Computed values

Calculations on a Cu_Mg center (site 2 of 2) in ordered Mg0.25Cd0.375Zn0.375S in #6 (substituted fraction x = 1/4) with DFT (PBEsol) yield a substitution energy E_sub of 3.08 eV.

Calculations on an In_Si center in BaSiSe3 in #12 (substituted fraction x = 1/8) with PET-MAD-S 1.6 (machine-learned potential) yield a substitution energy E_sub of 0.64 eV.

Calculations on a La_Ti center in δ′-Ti2N in #141 (substituted fraction x = 1/20) with DFT-LDA (remark: doubtful: it includes the strain energy of another functional's geometry) yield a substitution energy E_sub of 3.62 eV.

Calculations on a vanadium substitutional on Ta (site 2 of 3) in MoTa6 in #139 (substituted fraction x = 1/30) with DFT (PBEsol) yield a substitution energy E_sub of 0.18 eV.

With SevenNet-0 (machine-learned potential), we obtain for a S_Se center (site 1 of 2) in MoNb2Se2Te4 in #156 (substituted fraction x = 1/8) (remark: doubtful: it includes the strain energy of another functional's geometry) a substitution energy E_sub of -0.07 eV.

Calculations on Ge substituting for As (next to 2 As and 8 V) in V5As3 in C2/c (1 in 12) with SevenNet-0 (machine-learned potential) yield a substitution energy E_sub of -0.38 eV.

Calculations on Y substituting for Sc in ScInGaN3 in Cc (1 in 6) with HSE06 hybrid DFT yield a substitution energy E_sub of 0.59 eV.

With DFT (PBEsol), we obtain for an Ag_Au center in Au2Ti in #139 (substituted fraction x = 1/18) a substitution energy E_sub of 0.63 eV.

With DFT (PBEsol), we obtain for a Sr_Ca center in Ca2NI in #194 (substituted fraction x = 1/16) a substitution energy E_sub of 0.29 eV.

Calculations on Bi substituting for Sn (site 4 of 7) in MgSn7O8 in I4mm (1 in 14) with HSE06+D3(BJ) (remark: doubtful) yield a substitution energy E_sub of 1.37 eV.

With PET-OMat-S (machine-learned potential), we obtain for a P_Ga center (site 2 of 2) in β-Ga2Se3 (substituted fraction x = 1/12) a substitution energy E_sub of 2.17 eV.

With r2SCAN+SOC, we obtain for a Ga_Au center in Zn3AuBa2 in #69 (substituted fraction x = 1/4) (remark: doubtful) a substitution energy E_sub of 0.58 eV.

Calculations on a P_O center (site 2 of 4) in Bi2SrO4 in #12 (substituted fraction x = 1/16) with r2SCAN+rVV10 yield a substitution energy E_sub of 4.94 eV.

Calculations on V substituting for Ti (8-fold site) in Ti5Ge3 in P63/mcm (1 in 20) with DFT (PBEsol) yield a substitution energy E_sub of 0.34 eV.

With vdW-DF-cx, we obtain for a S_B center in AlB2-type ZrB2 (substituted fraction x = 1/16) (remark: doubtful: it includes the strain energy of another functional's geometry) a substitution energy E_sub of 3.70 eV.

With PET-MAD-S 1.6 (machine-learned potential), we obtain for Al substituting for Ga in Zr2InGa2 in P4/mbm (1 in 12) a substitution energy E_sub of 0.32 eV.